First-principles data

When TiGeO4 [I-4m2] (-3.6% biaxial strain in the (110) plane, other dimensions held) is calculated with SG4, the energy relative to the unstrained cell is 40.81 meV/atom and the mean in-plane stress, positive in tension is -17.18 GPa.
When ordered In0.2Ga0.8P0.6As0.4 [Imm2] is calculated with PET-OMAD-S (machine-learned potential), the bulk modulus is 69 GPa.
We ran HSE06 on CaYB2O6 [R-3] (on the lattice of BaYB2O6) and found that its calculated band gap is 0.00 eV.
When TiPdP [P-62m] (on the lattice of ScPdP) is calculated with PBEsol (remark: doubtful), the resistivity from phonons at 300 K (in the basal plane) is 238.2 μΩ cm, the resistivity from phonons at 300 K (along c) is 182.2 μΩ cm, the electron-phonon coupling constant λ is 1.075 and the electrons' mean free path at 300 K is 1.010 nm.
We ran PET-OMAD-S (machine-learned potential) on HfTaNbSi6 [P2] and found that its lowest optical phonon at the zone centre (negative if imaginary) is 106.6 cm⁻¹.
When MgPdGa [P-6m2] is calculated with WC, the formation energy is -0.58 eV/atom.
When ordered Rb0.5K0.5Br [R-3m] is calculated with r²SCAN+SOC, the calculated smallest direct gap is 4.799 eV.
We ran SCAN on scandium orthotantalate (ScTaO4) [I-4m2] (-1.5% uniaxial strain along [001]) and found that its calculated band gap is 3.14 eV.